Computed values

DFT (r2SCAN) run on RbMoF6 (#148) finished: magnetic moment = 0.12 μ_B/atom
DFT (r2SCAN) run on LiBaP (#129) finished: hole conductivity effective mass (directional harmonic mean) = 0.289 m0
rVV10 run on Pb2HgO2I2 (#12) finished: ΔH_f = -1.01 eV atom⁻¹
DD-r2SCANH run on Sc2PbTiO6 (#146), +3.6% equibiaxial strain in (0001) finished: calculated band-gap energy = 4.02 eV
optB88-vdW run on BaTaN2 (R-3m) (remark: without LO-TO splitting) finished: maximum zone-center phonon frequency (no LO-TO splitting) = 539 1/cm
MS2 run on PtCu2Al (#123) finished: ΔH_f = -0.49 eV atom⁻¹
r2SCAN+rVV10+SOC run on CrB-type yttrium monosilicide finished: mean atomic volume = 21.6 Å³/atom
DFT (r2SCAN) run on Li3Al (#225) (remark: without LO-TO splitting) finished: maximum zone-center phonon frequency (no LO-TO splitting) = 385 1/cm
optB86b-vdW run on TiSb2Rh9 (#164) finished: density of states within about 0.4 eV of the Fermi energy = 0.757 states/eV per atom
PET-MAD-S 1.6 (machine-learned potential) run on SrRhAl6 (#123) finished: C44 = 52.77 GPa, Poisson's ratio from the Hill-averaged bulk and shear moduli = 0.238, polycrystalline longitudinal sound velocity = 6.146 km s⁻¹, v_t (polycrystal) = 3.602 km s⁻¹, θ_D from the mean sound velocity = 440.7 K
GFN1-xTB (tight binding) run on Ga2AlBAs4 (#121) finished: C44 = 49.85 GPa, Poisson's ratio from the Hill-averaged bulk and shear moduli = 0.279, theoretical Vickers hardness (H_v, empirical model) = 5.857 GPa, polycrystalline longitudinal sound velocity = 5.086 km s⁻¹, v_t (polycrystal) = 2.816 km s⁻¹, θ_D from the mean sound velocity = 342.7 K
SevenNet-l3i5 (machine-learned potential) run on YIrPO (#129) (remark: without LO-TO splitting) finished: maximum zone-center phonon frequency (no LO-TO splitting) = 527 1/cm
r2SCAN+rVV10 run on HfZr2Ru3Fe3Si3 (#44) finished: calculated band-gap energy = 0.62 eV
WC run on Mn3Si (trimanganese silicide) (#223), at the lattice parameters of Mo3Si finished: density of states within about 0.2 eV of the Fermi energy = 1.832 states/eV per atom, electron spin polarization in an energy window around E_F = 44.24 %, maximum local spin moment = 1.829 μB; vs experimental value: unstrained Mn3Si (DO3, Fm-3m): ordered moment 0.19 μB (for Mn, A,C site)
TASK run on NaLuPo2 (#166) finished: hole conductivity effective mass (directional harmonic mean) = 0.295 m0
hybrid DFT (HSE06) run on Cr3N2 (#166) (remark: without LO-TO splitting) finished: maximum zone-center phonon frequency (no LO-TO splitting) = 677 1/cm